| Compound | Space group | Method | Remark | Result |
|---|---|---|---|---|
| tetragonal Gd2Ti2O5S2 | I4/mmm | DFT-r2SCAN | without scattering by spins | lattice thermal conductivity along a at 300 K by the Boltzmann equation in r2SCAN 8.28 W/(m K); lattice thermal conductivity along b at 300 K by the Boltzmann equation in r2SCAN 8.28 W/(m K); lattice thermal conductivity along c at 300 K by the Boltzmann equation in r2SCAN 2.98 W/(m K); mean lattice thermal conductivity with one isotope of each element at 300 K by the Boltzmann equation in r2SCAN 6.55 W/(m K); lattice thermal conductivity in its best direction at 300 K by the Boltzmann equation in r2SCAN 8.28 W/(m K) |
| rhombohedral RbMoBr6 | R-3m | r2SCAN+U+rVV10 | the magnetic order is undecided | net moment 0.12 μB per atom |